Simulation summary

We ran DFT-r2SCAN on a normally bonded Si-N pair near the polar-face 4H-SiC/nitrided SiO2 interface (1.6 Å into the amorphous SiO2 from interface 1, the Si face, (0001), of 4H-SiC against nitrided SiO2, total charge 0, reaction: Si-N + HF → Si-F + H-N) (remark: one path at one site in one model; may include a change elsewhere in the stack; not checked against measurements) and found that its activation energy of the forward reaction is 1.21 eV, its barrier height for the reverse reaction is 1.32 eV and its reaction energy ΔEr (EFS − EIS) is -0.10 eV.

When a Ga dangling bond back-bonded to three N atoms near the interface of SiO2 on the polar faces of GaN (0.7 Å into the GaN from interface 1, the Ga face, (0001), of GaN against SiO2, total charge 0, reaction: Ga• + NH3 → Ga-NH2 + H) is calculated with DFT-HSE06 (remark: one path at one site in one model; the dangling bond's spin starts on another atom; the released atom ends up bonded, not free; only one step of a longer route, starting from an intermediate; not checked against measurements), the activation energy of the forward reaction is 1.53 eV, the barrier height for the reverse reaction is 0.28 eV and the reaction energy ΔEr (EFS − EIS) is 1.24 eV.

We ran HISS on a Si dangling bond (backed by three O) near the interface of SiO2 on Si(001) (3.1 Å into the amorphous SiO2 from interface 1, total charge 0, reaction: Si-H → bare Si + H on a nearby anion) (remark: one path at one site in one model; the same calculation in HSE06 missed its lab check) and found that its activation energy of the forward reaction is 3.87 eV, its barrier height for the reverse reaction is 1.21 eV and its reaction energy ΔEr (EFS − EIS) is 2.67 eV.